Simulation summary

r2SCAN predicts that LiRaAgAs2 (No. 119) has an average DOS within approximately ±0.2 eV of the Fermi level of 0.116 states/eV per atom.